DFT results

HSE gives ZnBa2Si2O7 [C2/c, No. 15] a calculated electronic band gap of 5.9 eV. r²SCAN gives In2Fe [P4/mmm, No. 123] a cell volume per atom of 21 Å³/atom. r²SCAN predicts that Y2Ga3Al3(BO3)8 [P1] has an enthalpy of formation of -2.8 eV atom⁻¹. r2SCANh gives NbTi7O16 [Immm, No. 71] a cell volume per atom of 10 Å³/atom. r2SCAN+rVV10 predicts that CrHgTeO6 [C2/c, No. 15] has a shear modulus G of 38 GPa and a Young's modulus of elasticity of 99 GPa. r²SCAN predicts that AlFe5Si4 [P4/mmm, No. 123] has a net magnetic moment μ of 0.0 μB/atom. r²SCAN gives Ba2GeO4 [Pnma] a cell volume per atom of 17 Å³/atom. r2SCAN, against HSE06's band edges gives Pd_Si in 8H-SiC [P63mc, No. 186] a donor energy level below the bottom of the conduction band of 1.47 eV and an acceptor transition level relative to the valence band maximum of 1.75 eV.